With r2SCAN, we obtain for W substituting for Rh at the Σ3 (111)[1-10] symmetric tilt grain boundary in RhAl with the CsCl structure (on the Rh site under the strongest compression, 1 solute/0.61 nm²) (remark: not checked against measurements) a segregation energy from substitutional solution in the RhAl bulk (negative when the solute is bound) of 0.19 eV.